Calculated properties

With DFT-r2SCAN, we obtain for Sc6Cu5 [Immm] a formation energy of -0.19 eV/atom. Calculations on Au4Ag2Cu3 [C2/m] with DFT-r2SCAN yield a nearest neighbours (Cu–Cu) of 2.55 Å, a nearest neighbours (Cu–Au) of 2.67 Å and a nearest neighbours (Cu–Ag) of 2.74 Å. Calculations on Nb3Ge2 [P4/mbm] with DFT-r2SCAN yield an interband ε2 (3 eV) of 16 and an interband ε2 (5 eV) of 12. Calculations on AuCo3Sb12 [R-3] with r²SCAN+rVV10 yield a plasma frequency of 2.45 eV, a rms Fermi velocity of 3.55 ×10⁵ m/s, a resistivity times mean free path of 31.7 ×10⁻¹⁶ Ω m², a lowest plasma frequency of 2.39 eV, a highest plasma frequency of 2.48 eV and a resistivity times mean free path along best axis of 31.0 ×10⁻¹⁶ Ω m². With DFT-r2SCAN, we obtain for NiY2Si [Amm2] a theoretical band gap of 0.00 eV. Calculations on OsNa6O6 [R-3] with DFT-r2SCAN yield a mean electron effective mass of 11.00 m_e. Calculations on VHfNaSe4 [Cm] with r²SCAN+rVV10 yield an electrons per atom (filled shells, Hf 5d) of 2.7, an electrons per atom (filled shells, V 3d) of 3.6, a band centre from the valence band top (filled shells, V 3d) of -1.65 eV, an electrons per atom (filled shells, Se 4p) of 4.7 and a band centre from the valence band top (filled shells, Se 4p) of -2.76 eV. Calculations on FeCoMg14O16 [P4/mmm] with r²SCAN+U yield a gap slope with pressure of -7.1 meV/GPa, a theoretical gap slope with log volume of 1.21 eV, a log moment slope with log volume of 0.04 and a hydrostatic bulk modulus of 169 GPa. With DFT-r2SCAN, we obtain for SnCu5Sc12 [Immm] a volume of 20.6 Å³/atom. With r²SCAN+rVV10, we obtain for Cs4Sb2O5 [Cm] an electron density of states mass of 2.0 m_e, an effective density of conduction states at 300 K of 7e+19 per cm³, a distance to the next conduction band of 0.12 eV, a hole mass of 3.1 m_e, a hole density of states mass of 3.0 m_e and an effective density of valence states at 300 K of 1.3e+20 per cm³. With r²SCAN shifted to the HSE06 gap, we obtain for PtRb2H6 [Fm-3m] an onset of direct absorption at 10 per μm of 5.29 eV, a direct absorption at 589 nm of 0.00 per μm and an efficiency of an ideal solar cell 0.5 μm thick by direct absorption of 0.0 %. Calculations on GeP [P-3m1] with r²SCAN+rVV10 yield an electrons per atom (filled shells, Ge 4s) of 1.5, a band centre from the Fermi level (filled shells, Ge 4s) of -8.57 eV, an electrons per atom (filled shells, Ge 4p) of 2.4, a band centre from the Fermi level (filled shells, Ge 4p) of -4.94 eV, an electrons per atom (filled shells, P 3p) of 3.5 and a band centre from the Fermi level (filled shells, P 3p) of -5.05 eV. With DFT-r2SCAN, we obtain for Al2CuPt2FeTi2 [P-4m2] a volume of 14.1 Å³/atom. Calculations on Y5S6 [C2/m] with DFT-r2SCAN yield a states at the Fermi level per eV per atom of its element (Y 4d) of 0.67 and a states at the Fermi level per eV per atom of its element (S 3p) of 0.071. With DFT-r2SCAN, we obtain for YRhGe [P-62m] a resistivity times mean free path along worst axis of 142 ×10⁻¹⁶ Ω m². With DFT-r2SCAN, we obtain for GaLiH3 [P21/c] a r2SCAN gap without the coupling of 3.53 eV. Calculations on monoclinic WGd2O6 with DFT-r2SCAN yield an elastic constant (C11) of 192 GPa, an elastic constant (C12) of 69.9 GPa, an elastic constant (C13) of 94.7 GPa, an elastic constant (C22) of 208 GPa, an elastic constant (C23) of 84.1 GPa and an elastic constant (C33) of 248 GPa. With DFT-r2SCAN, we obtain for W2Ir5Pt [Amm2] a wavelength (dip in reflectance) of 630 nm and a reflectance (dip in reflectance) of 55 %. With DFT-r2SCAN, we obtain for Pd5GeP [P4/mmm] an absorption of a small sphere in water (400 to 700 nm) of 15 μm²/μm³ and an absorption of a small sphere in water (700 to 1350 nm) of 4.2 μm²/μm³. With DFT-HSE06, we obtain for K6Br5Cl [C2/m] a theoretical band gap of 5.76 eV. With r²SCAN shifted to the HSE06 gap + spin-orbit coupling, we obtain for BiCuSnSe3 [P21/m] a theoretical onset above band gap of 0.15 eV, an onset of direct absorption at 10 per μm of 1.05 eV, a direct absorption at 589 nm of 67 per μm and an efficiency of an ideal solar cell 0.5 μm thick by direct absorption of 20.2 %. Calculations on Ta2YGe2 [I4/mmm] with DFT-r2SCAN (remark: metallic, and in good metals electrons carry most of the heat) yield an electronic thermal conductivity by Wiedemann Franz at 300 K of 57 W/(m K), a bulk over shear modulus of 2.57, a longitudinal sound speed of 4.56 km/s, a transverse sound speed of 2.31 km/s, a mean sound speed of 2.59 km/s, a Debye temperature of 287 K and a minimum lattice thermal conductivity of 0.71 W/(m K). Calculations on In8IrCa2 [P4/mmm] with DFT-r2SCAN yield a states at the Fermi level per eV per atom of its element (Ca 3d) of 0.36, a states at the Fermi level per eV per atom of its element (Ir 5d) of 0.35, a states at the Fermi level per eV per atom of its element (In 5s) of 0.075 and a states at the Fermi level per eV per atom of its element (In 5p) of 0.27. Calculations on Ra2NpCmO6 [C2/m] with DFT-r2SCAN yield a formation energy of -3.30 eV/atom. Calculations on W2Ni3Ir4 [C2/m] with DFT-r2SCAN yield a states at the Fermi level of 0.92 per eV per atom. Calculations on Eu(H2PO4)2·H2O [P-1] with r²SCAN+rVV10 yield a mean electron effective mass of 0.56 m_e. With DFT-r2SCAN, we obtain for Al2GaPd4La [R-3m] a states at the Fermi level of 0.45 per eV per atom. Calculations on Ga4Rh4Ba3 [I-43m] with DFT-r2SCAN yield an absorption of a small sphere in water (400 to 700 nm) of 19 μm²/μm³ and an absorption of a small sphere in water (700 to 1350 nm) of 6.8 μm²/μm³. With DFT-r2SCAN, we obtain for Zn2GeAs3 [Cc] a volume of 22.3 Å³/atom. Calculations on CaCoCmO4 [I4mm] with r²SCAN+U yield a sizes of spin moments (with spin-orbit coupling, Cm) of 6.13 μB. With r²SCAN+rVV10 shifted to the HSE06 gap, we obtain for Ga2Cd3Te6 [C2] a refractive index at long wavelengths of 2.85, an electronic permittivity of 8.11, a refractive index at 589 nm of 3.28, a birefringence at long wavelengths of 0.052, a birefringence at 589 nm of 0.050 and an onset of direct absorption at 1 per μm of 1.62 eV. Calculations on BiRh4Mg3 [R-3m] with DFT-r2SCAN yield a nearest neighbours (Mg–Rh) of 2.63 Å and a nearest neighbours (Rh–Bi) of 2.71 Å.